crystal, symmetry, method, theoretical band gap [eV]
Sn7Ge3Si2, "P3m1, No. 156", HSE06, 0.00